Computed values

Calculations on orthorhombic Cu2GeO3 [Imm2, No. 44] with GGA-PBEsol yield an E_form of -0.87 eV/atom.
Calculations on trigonal Ge6SSeTe4 [P-3m1, No. 164] with r²SCAN yield a volume of 24.6 Å³/atom.
With rVV10, we obtain for PtMoSe4 [C2/m] a bulk modulus B of 50 GPa.
Calculations on tetragonal Au4CuBi4 [I-42m, No. 121] with HSE yield a near-Fermi-level density of states (DOS, window half-width ≈ 0.2 eV) of 0.415 states/eV per atom.
With r2SCAN+D3(BJ), we obtain for monoclinic Mo3VS2Se6 [Pm, No. 6] (-2.4% biaxial strain in the (001) plane) a length of lattice vector a of 5.534 Å, a lattice parameter b of 3.190 Å, a c lattice constant of 12.83 Å, a calculated density of 6.428 g/cm³, an average nearest-neighbor distance ⟨d_NN⟩ of 2.445 Å and a min. V–1NN distance of 2.443 Å.
Calculations on monoclinic AlSbSe [Cm, No. 8] (on the lattice of InSbSe) with rev-vdW-DF2 yield a computed band gap of 0.89 eV.
Calculations on monoclinic Si5GeN8 [Cc, No. 9] with GGA-PBEsol yield a volume of 10.8 Å³/atom.
With PET-OMat-S (machine-learned potential), we obtain for triclinic AgBiS [P1, No. 1] a polycrystalline shear modulus in the Voigt-Reuss-Hill approximation of 5.83 GPa, an E_VRH of 15.73 GPa, a VRH Poisson's ratio of 0.350, a speed of sound (longitudinal, polycrystalline) of 1.910 km/s, a shear sound speed (polycrystalline) of 0.918 km/s and a Debye temperature (elastic) of 101.3 K.
With vdW-DF-C09, we obtain for rhombohedral Zr5Al2C3 [R-3m, No. 166] (remark: doubtful) a near-Fermi-level density of states (DOS, window half-width ≈ 0.2 eV) of 0.294 states/eV per atom.
With r²SCAN, we obtain for orthorhombic Ti2TaAl3 [Cmmm, No. 65] (-2.4% uniaxial strain along [100]) a 589 nm reflectivity of 50.20 %, an index of refraction at 589 nm of 2.950, an imaginary refractive index (589 nm) of 2.844, an index of refraction at 193 nm of 2.164 and an imaginary refractive index (193 nm) of 2.459.
With GGA-PBEsol, we obtain for Co2NiSn [P4/mmm] (on the lattice of Co2NiGa) a near-Fermi-level density of states (DOS, window half-width ≈ 0.2 eV) of 1.180 states/eV per atom, an average band velocity magnitude at E_F of 1.831 10⁵ m/s, a spin polarization ratio near the Fermi energy of -62.47 % and a max. atomic spin moment m_s of 0.903 Bohr magnetons.
With SevenNet-0 (machine-learned potential), we obtain for YPd2Bi [Fm-3m] a volume of 21.0 Å³/atom.
With r²SCAN, we obtain for cubic ScGaBr6 [Fm-3m, No. 225] an E_form of -1.28 eV/atom.
With GGA-PBEsol, we obtain for monoclinic CsKTi2O12I2 [C2, No. 5] (+1.6% biaxial strain in the (001) plane) a volume of 16.7 Å³/atom.
Calculations on monoclinic Sc2CuAgO4 [C2/m, No. 12] (at 4.5 GPa) with HSE yield a computed lowest direct band-gap energy E_dir of 3.785 eV.
With PBE0-1/3, we obtain for monoclinic Zr4Pt4SnGeSi2 [Pm, No. 6] (+1.2% uniaxial strain along [001]) a computed band gap of 2.53 eV.